Simulation summary

According to r²SCAN+D3(BJ)-ATM, the (11-20) face of barium zinc antimonide (BaZn2Sb2) in No. 164 (thickness t = 4.5 Å) has an electron affinity χ of 2.62 eV. According to DFT-HSE06, the (110) face of La5NS4 in No. 139 (thickness t = 11.5 Å) (remark: doubtful: it includes the strain energy of another functional's geometry) has a γ_surf of 0.48 J/m2. At the DFT-r2SCAN level, a neutral missing cadmium atom (V_Cd) (site 4 of 4) in cadmium mercury zinc selenide (Cd4HgZn3Se8) in No. 8 (32-site supercell) shows an average displacement of first-nearest-neighbor atoms away from the defect site of -0.191 Å and a displacement d_max of the most displaced host atom of 0.217 Å. According to DFT (LDA), LiAgMn2Zr2S8 in Imm2 (remark: not the ground state) has a theoretical band gap E_g of 0.00 eV.